Computed values

Crystal  Case  Theory  Remark  in-plane lattice-mismatch strain via basal parameter a (negative if compressive) [%]  in-plane strain ε_c imposed through lattice constant c (tensile > 0) [%]
TiO2 in the rutile structure with Y on 2 of the Ti sites and 1 O site left vacant in 8 formula units  (101) film strained to lattice-match IrO2, minimum-energy configuration among those sampled, P1 space group  r2SCAN+rVV10  not checked against measurements; the rutile cell is partly reconstructed; the film keeps a shear from its dopants' order  -5.57  0.77